Simulation summary

spinel mercury chromite by r²SCAN+U → mean electron mass 0.32 electron masses
Ti3Rh2In3 (space group P-62m) by r²SCAN → density 8.18 g/cm³, energy above competing phases -5 meV/atom, cohesive energy 4.57 eV/atom, states at Fermi level 0.41 per eV per atom
ThRh2Ge2 (space group I4/mmm) by PBEsol → logarithmic mean energy of the phonons that couple 15.5 meV, London penetration depth without defects 60 nm, coherence length without defects 1851 nm, product of λ and the phonons' mean square energy 140 meV²
Ba2Mg3Cd (space group R-3m) by r²SCAN → phonon-limited resistivity at 300 K along the best direction in r2SCAN 79.78 μΩ cm